Compound; Space group; Case; Method; Remark; Result
zircon (ZrSiO₄); -; F_O–Y_Zr complex; r2SCAN; -; metastable (0/1-) charge transition level above the VBM 5.30 eV
4H-SiC; -; Va_C–Hᵢ complex; HSE06; -; "metastable (3+/2+) charge transition level above the VBM 0.88 eV; metastable (3+/2+) charge transition level below the CBM 2.26 eV; metastable (2+/1+) charge transition level above the VBM 0.75 eV; metastable (2+/1+) charge transition level below the CBM 2.39 eV"
tetragonal HfSiO₄; I4₁/amd; Va_Si; HSE06; "v_Si(0) can rearrange into a lower defect; v_Si can rearrange into a lower defect"; "metastable (1+/0) charge transition level above the VBM 0.06 eV; metastable (1+/0) charge transition level below the CBM 7.18 eV"
monoclinic HfO2; P21/c; C on O's site next to interstitial F; HSE06; "the host may rearrange around C_O–F_i(-1); C_O–F_i can rearrange into a lower defect"; "metastable (1-/2-) charge transition level above the VBM 4.37 eV; metastable (1-/2-) charge transition level below the CBM 1.32 eV"
quartz (SiO₂); P3₂21; Va_O–Va_Si complex; r2SCAN; v_O–v_Si(-4) may not be converged; metastable (3-/4-) charge transition level above the VBM 6.77 eV
monoclinic Ga₂O₃; -; Ti_Ga–Va_Ga complex; HSE06; -; "metastable (0/1-) charge transition level above the VBM 1.82 eV; metastable (0/1-) charge transition level below the CBM 2.36 eV; metastable (1-/2-) charge transition level above the VBM 1.57 eV; metastable (1-/2-) charge transition level below the CBM 2.62 eV"
hexagonal La2O3; P-3m1; Al on La's site next to interstitial O; HSE06; -; "metastable (0/1-) charge transition level above the VBM 2.47 eV; metastable (0/1-) charge transition level below the CBM 2.83 eV; metastable (1-/2-) charge transition level above the VBM 1.51 eV; metastable (1-/2-) charge transition level below the CBM 3.80 eV"
sinoite (Si₂N₂O); -; N_O–O_N complex; HSE06; -; "metastable (0/1-) charge transition level above the VBM 5.71 eV; metastable (0/1-) charge transition level below the CBM 0.90 eV; metastable (1-/2-) charge transition level above the VBM 4.34 eV; metastable (1-/2-) charge transition level below the CBM 2.27 eV"